DFT results

Compound  Symmetry  System  Method  Remark  Result
alpha-quartz SiO2  P3221  Al on Si's site next to interstitial Li, in its lowest form at each charge  DD-r2SCAN  not checked against measurements  relaxation volume (charge state +1, electron reservoir at the VBM) 12.4 Å³; relaxation volume (charge state +1, electron reservoir at the CBM) 33.1 Å³
o-HfO2  Pca21  Ti_{Hf}-Al_{Hf} pair, energetically preferred configuration in each charge state  HSE06  the pair may not be bound; not checked against measurements  relaxation volume (charge state -3, electron reservoir at the VBM) 3.5 Å³; relaxation volume (charge state -3, electron reservoir at the CBM) -0.7 Å³
4H-SiC  P63mc  P_{C}-Be_{Si} pair, energetically preferred configuration in each charge state  HSEsol  the spin is unsure; not checked against measurements  relaxation volume (charge state +1, electron reservoir at the VBM) 6.2 Å³; relaxation volume (charge state +1, electron reservoir at the CBM) 6.6 Å³; ∂E^f/∂ε_biax, (001) plane, tensile ε > 0, q = +1, E_F = VBM -127 meV/%; minimum ∂E_form/∂ε over orientations, uniaxial tension along [100] with lateral relaxation, charge state +1, Fermi level at E_v -151 meV/%; max ∂E_form/∂ε for [100] uniaxial stress, tension positive, maximum taken over orientations, charge state q = +1, ε_F = VBM 0 meV/%